SevenNet-0 (machine-learned potential) predicts that the manganese indium nitride Mn₂InN in No. 194 (remark: not the ground state) has an incompressibility of 81 GPa.
r2SCAN meta-GGA predicts that the Fe-Pt compound FePt₂ in No. 141 (spins ferromagnetic) has a magnetic moment of 1.34 μB per atom.